Simulation summary

With r²SCAN+rVV10, we obtain for In2HfF6 (P-3m1) a crystallographic density D_x of 5.57 g/cm^3 and an E_coh of 4.99 eV per atom.
Calculations on rhombohedral NaSbTe2 (R-3m, rhombohedral) (temperature: 600, carriers: holes, doping: 19) with r2SCAN yield a hole deformation potential Ξ_h of 2.2 eV and an AMSET input high-frequency relative permittivity of 14.1.
With r²SCAN, from the optical spectrum, we obtain for tetragonal RbRh2P2 (rubidium rhodium phosphide) (I4/mmm, tetragonal) a plasma frequency of the conduction electrons of 3.43 eV.
Calculations on NbO2Br (Ama2) with a switching path (energies and Berry phases in r²SCAN+rVV10) yield an ideal switching field of 2.4 MV/cm.
Calculations on cubic YbTh intermetallic (Pm-3m, cubic) with r²SCAN+rVV10 yield a crystallographic density D_x of 10.86 g/cm^3, a decomposition energy ΔE_d (compound minus competing phases) of 108 meV per atom, an E_coh of 4.20 eV per atom and a density of states at the Fermi energy of 1.01 per eV per atom.
With LDA, we obtain for KAu2Zn3 (P6/mmm) a formation enthalpy of -0.21 eV per atom.
With r²SCAN+rVV10, we obtain for PrPt6B2 (P6/mmm) a plasma frequency maximized over polarization directions of 5.70 eV and a plasma frequency anisotropy (ω_p,max − ω_p,min) of 0.60 eV.
Calculations on orthorhombic Rb2Li2TiS4 (rubidium lithium titanium sulfide) (C222, orthorhombic) with HSE06 yield a mean atomic volume of 25.9 Å3/atom.